Computed values

Co on Ti's site in anatase TiO2 (space group I41/amd) (charge +2, spin 3/2, about C1 symmetry, nucleus: Ti with 6 O at 1.86 to 2.32 Å, 3.13 Å from the atom with the most spin) was studied in HSE (remark: not checked against measurements; a lower, rearranged state exists), where its quadrupole coupling constant eQV_zz/h for titanium-47 equals 29.9 MHz and its η_Q equals 0.58.
The Ti-vacancy pair (Ti_Hf–v_O) in HfO2 (space group Pca2_1) (charge +1, spin 1/2, on the O site with 4 Hf at a mean 2.18 Å, about C1 symmetry, nucleus: Ti with 6 O at 1.91 to 2.30 Å, part of the defect and with the most spin) was studied in HSE (remark: not checked against measurements; the electron may be partly the host's own), where its quadrupole coupling constant eQV_zz/h for titanium-47 equals -7.68 MHz and its η_Q equals 0.24.
The Ti-Zr pair (Ti_Al–Zr_Al) in wurtzite AlN (charge -1, spin 1/2, about Cs symmetry, nucleus: Ti with 4 N at 2.01 to 2.09 Å, part of the defect, 2.66 Å from the atom with the most spin) was studied in DD-PBE0 on HSE06 geometries (remark: not checked against measurements; the ground state is unsure), where its quadrupole coupling constant eQV_zz/h for titanium-47 equals -36.7 MHz.